DFT results

When EuCo2Al9 (space group P6/mmm) is calculated with DFT-r2SCAN, the reflectivity for light of wavelength 450 nm is 55 %, the reflectivity for light of wavelength 550 nm is 59 %, the reflectivity for light of wavelength 633 nm is 59 % and the reflectivity for light of wavelength 650 nm is 59 %.